ZnSn<sub>3</sub>O<sub>4</sub> [P4mm, No. 99] was studied in LDA, where its effective mass of electrons equals 0.54 m0.
BaAlGeH [P3m1, No. 156] was studied in LDA, where its effective mass of electrons equals 0.25 m0.
C<sub>6</sub>H<sub>8</sub>Cl<sub>2</sub>N<sub>2</sub>Pd [P2/c, No. 13] was studied in rVV10, where its effective mass of electrons equals 1.64 m0.
Within LDA (VWN), LiNbIrGa [F-43m, No. 216] is found to have an effective mass of electrons of 0.28 m0.